{"formula": "Pb4S3Se", "sg": "#65", "xc": "r²SCAN", "cell parameter a [angstrom]": 8.521, "b [angstrom]": 12.05, "cell length c [angstrom]": 4.261}
{"formula": "CdAl2SnO6 (cadmium aluminum tin oxide)", "sg": "#164", "case": "Cd-site Bi, 1 in 4", "xc": "PET-OMat-S (machine-learned potential)", "energy of substitution [eV]": -0.22}
{"formula": "Ti2TaSn intermetallic", "sg": "#123", "case": "(110) surface plane, 7.2 Å film", "xc": "r²SCAN", "surface energy per unit area [J/m2]": 1.73}
{"formula": "Ba2Mg3Zn intermetallic", "sg": "#166", "case": "neutral H interstitial, 24-atom cell, from the pure elements", "xc": "HSE06", "remark": "doubtful: it includes the strain energy of another functional's geometry", "formation energy [eV]": -0.40}
{"formula": "ZrO2 (zirconium oxide)", "sg": "#12", "case": "(110) surface plane, 9.0 Å film", "xc": "LDA", "remark": "doubtful: it includes the strain energy of another functional's geometry", "surface energy per unit area [J/m2]": 0.90, "measured": "ZrO2 (amorphous): mean surface energy = 0.5 J/m² (surface in air, drop solution calorimetry)"}
{"formula": "Sc3MnC3 (scandium manganese carbide)", "sg": "#63", "case": "(001) surface plane, 7.0 Å film", "xc": "PBEsol", "WF [eV]": 3.69}
{"formula": "W2VGeSi5", "sg": "#42", "case": "(010) surface plane, 6.8 Å film", "xc": "HSE06", "WF [eV]": 4.46}
{"formula": "Sn7Ge6Si3", "sg": "#6", "case": "neutral Ge vacancy (site 4 of 6), 32-atom cell, from the pure elements", "xc": "PBEsol", "formation energy [eV]": 0.47}
{"formula": "PdAu2Sn6 intermetallic", "sg": "#12", "case": "(100) surface plane, 20.2 Å film", "xc": "vdW-DF-cx", "density of states within about 0.2 eV of the Fermi energy [states/eV per atom]": 0.462}
{"formula": "MgLi2SiSe2S2", "sg": "C2", "xc": "PET-OMat-S (machine-learned potential)", "polycrystalline transverse sound velocity [km s⁻¹]": 2.627, "Debye temperature derived from elastic moduli [K]": 311.5}
{"formula": "Sn4Sb3Te", "sg": "#65", "case": "neutral native Sb interstitial, 32-atom cell", "xc": "r²SCAN", "maximum change in position of a host atom [angstrom]": 1.315}
{"formula": "Ca2LaCu4Ga2 intermetallic", "sg": "#12", "case": "(110) surface plane, 7.8 Å film", "xc": "HSE12", "remark": "doubtful: it includes the strain energy of another functional's geometry", "surface energy per unit area [J/m2]": 1.08}
{"formula": "Y5PtZn4 intermetallic", "sg": "#123", "case": "(101) surface plane, 13.8 Å film", "xc": "AM05", "remark": "doubtful: it includes the strain energy of another functional's geometry", "surface energy per unit area [J/m2]": 1.51}
{"formula": "Fe5Co3 intermetallic", "sg": "#166", "case": "Fe-site Ru (next to 5 Co and 3 Fe), 1 in 20", "xc": "GAM", "remark": "doubtful: it includes the strain energy of another functional's geometry", "energy of substitution [eV]": 0.50}
{"formula": "YPt5Al2 intermetallic", "sg": "#139", "case": "(100) surface plane, 6.1 Å film", "xc": "optB88-vdW", "remark": "doubtful: it includes the strain energy of another functional's geometry", "surface energy per unit area [J/m2]": 1.84}
{"formula": "Mg2HfO4 (magnesium hafnium oxide)", "sg": "#12", "xc": "r²SCAN", "cell volume per atom [Å³/atom]": 12.8}
{"formula": "Ga8AsSb7", "sg": "#3", "case": "neutral Sb vacancy (site 1 of 3), 32-atom cell", "xc": "HSE06", "calculated HOMO-LUMO energy gap ΔE_HL [eV]": 0.000}
{"formula": "Zr2NbIn", "sg": "P4/mmm", "case": "(110) surface, 7.5 Å film", "xc": "HSE06", "WF [eV]": 4.26}
{"formula": "Fe3IrSi4 (iron iridium silicide)", "sg": "#146", "case": "Si-site Al (next to 6 Fe, 1 Ir and 6 Si), 1 in 16", "xc": "PBEsol", "energy of substitution [eV]": 0.36}
{"formula": "AlInPSb", "sg": "#26", "case": "neutral Al vacancy, 32-atom cell, from the pure elements", "xc": "PBEsol", "remark": "doubtful", "formation energy [eV]": 2.63}
{"formula": "AgCu2Al4 intermetallic", "sg": "#166", "xc": "r²SCAN", "cell parameter a [angstrom]": 2.781, "cell length c [angstrom]": 46.38}
{"formula": "Mg3Se2S", "sg": "#8", "xc": "PBEsol", "bulk modulus B_0 [GPa]": 51}
{"formula": "PdAgF4 (palladium silver fluoride)", "sg": "#15", "xc": "r2SCAN+rVV10", "density of states within about 0.4 eV of the Fermi energy [states/eV per atom]": 0.534}
{"formula": "ScCl (scandium chloride)", "sg": "#166", "case": "2D form, 2 layers", "xc": "rVV10", "calculated band-gap energy [eV]": 0.00}